With HISS, we obtain for a single oxygen vacancy near the interface between (100)-oriented orthorhombic Hf0.5Zr0.5O2 and the amorphous SiO2 beneath it (offset 1.8 Å from interface no. 1 toward the interior of the orthorhombic Hf0.5Zr0.5O2) (remark: one site in one model; the defect moves or rebonds away from this site; the same calculation in HSE06 missed its lab check) a transition level above valence band of orthorhombic Hf0.5Zr0.5O2 (+2/0) of 5.69 eV.